Zn/Ta co-substituted wurtzite AlN with cation-site fractions of 8.33% Zn and 4.17% Ta, zero stress, one Al42Zn4Ta2N48 special quasirandom structure (SQS), single-domain | DFT (r2SCAN) (remark: not checked against measurements) | C11: 375 GPa | C12: 136 GPa | C13: 111 GPa | C33: 347 GPa | C44: 111 GPa
tetragonal Bi2Pd2Sr [P4/nmm, #129], crystal structure from r2SCAN | LAK + Boltzmann transport with a constant mean free path (remark: the same calculation in r2SCAN missed its lab check; without dispersion, so weakly bound layers or chains may lie too far apart; so anisotropic that a polycrystal's value can lie far from the mean) | single-band carrier concentration at 295 K from the absolute value of the mean R_H: 2.39 ×10²² cm⁻³ | Hall mobility per nm of mean free path at 295 K: 1.32 cm²/(V s)
hydrogen-decorated indium vacancy close to the a-Al2O3/bixbyite-In2O3(001) interface, in bixbyite In2O3, 3.7 Å from interface 1 | HISS (remark: one site in one model; shallow levels aren't counted) | net charge of the most stable defect state at E_F − E_V = 0 in bixbyite In2O3: 2 e | stable defect charge at E_F − E_VBM = E_g in bixbyite In2O3: -2 e
the reaction Al(N(CH3)2)I2* → AlI2* + N(CH3)2* on Al-terminated θ-CuAl2(001) | RPBE//rev-vdW-DF2 (remark: this method puts whole depositions too far uphill) | reaction energy with each species adsorbed separately: 0.21 eV
cubic elemental silver [Fm-3m, #225], free-standing 1.19 nm thick (111) film, number of atomic layers N = 5 | RPBE on rescaled r²SCAN geometries (remark: not checked against measurements) | per-atom excess energy E_exc vs. bulk (0 K): 0.106 eV atom⁻¹ | excess energy per unit nominal surface area at 0 K: 0.55 J m-2
otherwise clean mixed-dimer InP(001)-(2×4) surface, reaction AsH2C(CH3)3(g) + CH3* → AsHC(CH3)3* + CH4(g) (exchange with a surface group; the molecule's H atom bonds to the surface group's C atom, and the rest of the molecule stays on the surface) at a surface In atom, P-H at a neighbouring site, 2.77 nm² periodic surface cell | transition-state theory on r²SCAN+rVV10 (remark: not checked against measurements; a higher saddle may lie on the way; the barrier may be largely the molecule's release from another site) | log10 of the surface reaction rate constant in s⁻¹, starting from the adsorbed state, at 400 °C: -0.1 | log10 of the surface reaction rate constant in s⁻¹, starting from the adsorbed state, at 550 °C: 2.1 | log10 of the surface reaction rate constant in s⁻¹, starting from the adsorbed state, at 700 °C: 3.7
extra Mo atom in organosilicate glass (SiCOH), CH2 bridge fraction 25%, charge state q = +1, arithmetic mean over cells | DFT (r2SCAN) (remark: not checked against measurements; the glass is a bond-switching model; an electronic state is unsure) | energy barrier to migrate 10 Å from the most stable site: 1.09 eV
reaction Zn(N(CH3)2)(C2H5)* → Zn(C2H5)* + N(CH3)2* on Mo(110) | harmonic transition-state theory on RPBE//rev-vdW-DF2 (remark: only an estimate, as no saddle converged) | log10(k_f/s⁻¹) at 200 °C: 9.7 | log10(k_f/s⁻¹) at 300 °C: 10.1 | log10(k_f/s⁻¹) at 400 °C: 10.4 | lg(k_rev/s⁻¹) at 300 °C, site-normalised, unit coverages: 6.4 | log10 of the reaction probability per gas-surface collision at 300 °C: 0.0
cubic cadmium telluride [F-43m, #216], Lomer edge dislocation, Burgers vector b = 1/2⟨110⟩, ξ = ⟨110⟩, glide on (001), lowest-energy core configuration among those tried, dipole supercell, d_core–core = 23 Å | DFT (r2SCAN) (remark: not checked against measurements; the cell has little or no gap, so it may not be converged; the crystal between the cell's cores is strongly sheared) | dislocation line energy (core + elastic), average of the Cd and Te cores: 0.686 eV/Å
a-InGaO (In:Ga = 1:5), Ga atom (neighbours O at 1.83, 1.83, 1.85 and 1.97 Å; nearest metal Ga at 3.04 Å; 4.5 Å from the defect) at an O vacancy holding two H (charge +1; as H2; the missing O was bonded to 3 Ga; nearest metals Ga at 2.2 Å, Ga at 2.2 Å, Ga at 2.5 Å, In at 3.5 Å and Ga at 3.7 Å) | DFT (r2SCAN) (remark: not checked against measurements; a learned potential made the glass; it may ionize in a larger cell; this method's Ga and In couplings were 30 to 70% too small in two measured radicals; the isotropic part lacks core polarization; this form is never the stable one in HSE06) | Ga-69 isotropic HFCC: 53.5 MHz | principal hyperfine parameter A_ii(⁶⁹Ga), smallest by absolute value: 51.9 MHz | ⁶⁹Ga hyperfine coupling A_yy (intermediate-magnitude principal value): 52.1 MHz | largest-magnitude principal value of the ⁶⁹Ga hyperfine tensor: 56.4 MHz
W on the Al site at the Σ3 (112)[1-10] symmetric tilt grain boundary of CsCl-type RuAl, solute concentration per unit boundary area: 2.29 nm⁻² | LAK + Landauer transport (remark: the same calculation in r2SCAN missed its lab check on pure metals' clean boundaries; may not be converged) | segregation-induced change in GB specific resistance: 0.137 fΩ m² | specific resistance (resistance × area): 0.834 fΩ m² | average reflection probability R: 53.2 % | area-normalized Landauer conductance: 0.6382 ×10¹⁵ S/m²
gas-phase reaction GeMe3(OiPr) → GeMe2(OiPr) + Me | a collision-limit estimate on ωB97M(2)//PBE0-D3(BJ) (remark: not checked against measurements) | log₁₀ of the upper-bound high-pressure-limit rate coefficient in s⁻¹ at 200 °C: -18.9 | log₁₀ of the upper-bound high-pressure-limit rate coefficient in s⁻¹ at 300 °C: -12.3 | log₁₀ of the upper-bound high-pressure-limit rate coefficient in s⁻¹ at 400 °C: -7.8
TaC–monoclinic HfO2–TaC junction with all three layers (001)-oriented, mean line of the regular C atoms inside the electrode in a stack | LAK ΔSCF on r²SCAN geometries (remark: one small model of the interface) | BE(C 1s) from the Fermi level after calibration against a single measured line: 283.03 eV
InGaZnO4 (amorphous, low density, 5.53 g/cm³), Ga atom (bonded to 4 O; 3.22 Å from the defect) at an O vacancy holding one H (charge -1; as H on metal; the missing O was bonded to 2 In and 1 Zn; nearest metals Zn at 1.7 Å, In at 1.7 Å, In at 2.3 Å, Zn at 3.2 Å and In at 3.3 Å) | HSE06 on r²SCAN geometries (remark: such values missed their lab check; a learned potential made the glass; metals trap two of the electrons, and in HSE06 such forms are almost never as stable as charge +1; the sign means little, as η is near 1) | ⁷¹Ga C_Q: 16.7 MHz
EtCOOH adsorbed on Ru(0001), with a quarter layer of O in hcp hollows (2×2), coverage 0.99 per nm², intact | vdW-DF2 (remark: not checked against measurements) | adsorption energy (negative if bound): -1.05 eV
aqueous oxidation of the Si-Si bond of Si(BH3⁻)(SiH3)(OH)-SiH3 (a cluster model of silicon with boron) by HO2⁻, with 3 extra water molecules treated explicitly, 1 mol L⁻¹ etchant, oxidation via a multistep mechanism | DLPNO-CCSD(T)/CBS//B3LYP-D4 plus ωB97M-V/SMD solvation (remark: this method missed its lab check; continuum solvation is poor at so high a charge) | Gibbs free energy barrier at 25 °C (largest rise from the reactants or any preceding minimum): 53.5 kJ mol⁻¹ | per-bond log10 TST rate (rate in s⁻¹) for 1 M etchant at T = 25 °C: 3.4
aluminum nitride, Ge-on-N substitution (Ge(N)), charge +1, spin 1, about Cs symmetry, nucleus: Al with 4 N at 1.86 to 2.28 Å and 1 Ge at 2.42 Å, 2.42 Å from the atom with the most spin | DD-PBE0 on HSE06 geometries | aluminum-27 nuclear quadrupole coupling eQV_zz/h: 15.7 MHz | spin density integrated over the atom's Voronoi cell: 0.108 electrons
glassy SiO_x at x = 1.75 (Si40O70 structural model), one H2O molecule | transition-state theory on r²SCAN+rVV10 (remark: not checked against measurements; the glass is a bond-switching model; may hold only below about 10^3 Pa; uncertain by an order of magnitude or more; a real film may be far more permeable) | log10 of the permeability coefficient in mol/(m·s·Pa) at infinite dilution and 25 °C, median over 5 simulation cells: -21.4
SiO2 on the polar planes of SiC (4H polytype, model 4), Si atom (bonded to 4 O at 1.62 to 1.65 Å; 1.8 Å into the amorphous SiO2 from the interface at the Si face (0001) of 4H-SiC) in a stack | HSE06 ΔSCF (remark: atoms' shifts narrowly missed their lab check; one small model of the interface; the frozen core made Si's shifts 12% too large in test molecules; includes this model's interface dipole) | Si 2p BE shift (reference: mean peak position inside the 4H-SiC): 2.41 eV
surface reaction SiF2I_ads → SiF2_ads + I_ads on NiSi(111), Ni/Si termination | harmonic transition-state theory on RPBE//rev-vdW-DF2 | log10(k_f/s⁻¹) at 200 °C: 10.0 | log10(k_f/s⁻¹) at 300 °C: 10.4 | log10(k_f/s⁻¹) at 400 °C: 10.7 | lg(k_rev/s⁻¹) at 300 °C, site-normalised, unit coverages: 5.1
amorphous In-Ga oxide (In:Ga = 1:1), O atom (neighbours Ga at 1.89 Å (which has 5 O), In at 2.02 Å (6 O), In at 2.19 Å (5 O)), defect-free, quenched sample 1, 1 eV broadening, energy scale calibrated to ZnO's measured peak | r²SCAN with a full core hole (remark: such values missed their lab check; a learned potential made the glass) | rising-edge energy at 0.25 Mb in the O K-edge absorption spectrum: 531.41 eV | centre of gravity of the oxygen K-edge X-ray absorption spectrum over 528–548 eV: 538.67 eV | energy of the 1st of 3 peaks in the oxygen K-edge X-ray absorption spectrum: 533.1 eV | O K-edge photoabsorption peak location (no. 2 of 3): 540.2 eV | O K-edge absorption peak energy (3rd of 3 peaks): 542.5 eV
monoclinic (P21/c) HfO2 with Ge on 18.8% of the cation sites, stress-free, one quasi-random Hf26Ge6O64 cell | r²SCAN+rVV10 (remark: not checked against measurements; the monoclinic phase is strongly distorted) | calculated energy gap (counting any defect levels): 4.14 eV
the reaction SiH2Br2* → SiHBr2* + H* on Si-terminated tetragonal MoSi2(112) | r²SCAN+rVV10//rev-vdW-DF2 (remark: the same calculation in rev-vdW-DF2 missed its lab check) | activation energy from the adsorbed reactant: 0.41 eV | apparent activation energy relative to the gas-phase reactant: -0.07 eV
gas-phase reaction MoO2Br2 + Si(NH2)4 → MoO2(NHSi(NH2)3)Br + HBr, second reactant: a molecular model of an amino group; surface modeled: silicon nitride | PBE0-D3(BJ)//ωB97X-D3(BJ) (remark: not checked against measurements; the pair has a much lower bound form, so the molecule may stay on the site instead; the new group bends back onto the metal, which a surface may not allow) | ΔH_r(T = 298 K): 7.5 kJ mol⁻¹
Σ9 (111)/(-1-15)[1-10] asymmetric tilt grain boundary in bcc Nb | LAK + Landauer transport (remark: the same calculation in r2SCAN missed its lab check) | specific resistance (resistance × area): 0.845 fΩ m² | mean probability of electron backscattering into the (111) grain for incidence from that grain: 60.8 % | mean probability of electron backscattering into the (-1-15) grain for incidence from that grain: 61.8 % | area-normalized Landauer conductance: 0.7253 ×10¹⁵ S/m²
gaseous TiCl3(OEt)⁻, doublet, anion of: trichloro(ethoxo)titanium | ωB97X-D3(BJ) | maximum Cl-Ti-O angle: 118 °
an extra F atom in amorphous Ru50Ta50, in one cell, at the most stable site, with nearby atoms Ta 2.15, Ta 2.16, Ru 2.28, Ta 2.28, Ta 2.68 Å away | DFT (r2SCAN) (remark: a learned potential made the glass) | Bader charge Q_B of fluorine: -0.83 e | approximate partial volume of F: 9.5 Å³ | largest displacement magnitude among host atoms (on Ta): 0.35 Å
surface reaction CH3NH2_ads → CH3NH_ads + H_ads on CoSi(100), Co/Si termination | rev-vdW-DF2 (remark: this method missed its lab check) | activation energy from the adsorbed reactant: 1.13 eV | apparent activation energy relative to the gas-phase reactant: -0.31 eV
SiH3CH3/Cu(111) adsorption system | optB88-vdW//rev-vdW-DF2 (remark: the same calculation in rev-vdW-DF2 missed its lab check) | adsorption energy E_ads (negative = bound): -0.30 eV | formation energy relative to CH4(g), SiH4(g) and H2(g): -0.06 eV
amorphous In-Ga-Zn oxide (In:Ga:Zn = 3:1:2), O atom (bonded to 2 Ga and 1 Zn; 3.24 Å from the defect) at an O vacancy (charge +2; the missing O was bonded to 2 In and 1 Ga; nearest metals Ga at 2.4 Å, In at 2.6 Å, Ga at 3.2 Å, In at 3.3 Å and Zn at 3.4 Å) | DFT (r2SCAN) (remark: not checked against measurements; a learned potential made the glass; without the cell's charged background, about 0.2 eV higher per unit of positive charge; with the core hole its sign may differ) | initial-state O 1s core-level shift (CLS) from the mean O binding energy in the defect-free film: 0.43 eV | O 1s binding energy shift without final-state effects, relative to the same atom in the absence of the defect: 0.33 eV
hydroxylated MgO(111), with 13.1 bridging OH per nm², band of the antisymmetric Si-C stretch of CH3 bonded to Si (mixed with the rock of CH3 bonded to Si; one mode per cell) at the reacting site after the step O-H* + SiMe3(NMe2) → O-SiMe3* + HNMe2, cell area 0.9 nm² | r²SCAN+rVV10 (remark: such values missed their lab check in r2SCAN+rVV10; the product may have lower forms) | harmonic frequency ω: 649 cm⁻¹ | harmonic wavenumber ν̃ of the deuterated analogue (D instead of H): 541 cm⁻¹
product complex of the gas-phase ligand exchange MoO2(acac)2 + AlH3 → MoH(O)2(acac) + AlH2(acac), singlet; acac: acetylacetonate | r²SCAN-D4//ωB97X-D3(BJ) (ωB97X-V for some structures) (remark: not checked against measurements) | enthalpy change from the free reactants at 298 K: -214.1 kJ mol⁻¹